According to optPBE-vdW, the (010) surface of Sr4O3F2 (C2/m) (7.2 Å film) (remark: doubtful: it includes the strain energy of another functional's geometry) has a surface energy of 1.1 J/m2.
At the DFT-PBEsol level, the (010) surface plane of triclinic CsInBr$_{3}$ (P$\bar{1}$) (film thickness 22.5 Å) shows a surface energy of 0.1 J/m2.